crystal, system, method, remark, electrons lost by Co according to Bader charge analysis [e], spin moment of the whole cell (N↑ − N↓) [μB]
extra Co atom in amorphous sp²-bonded BN, "charge state 0, ground-state site in each structural model, averaged over models", r²SCAN, the glass is a bond-switching model; charge or spin leaves the guest in some cells; an electronic state is unsure, 0.73, 1.7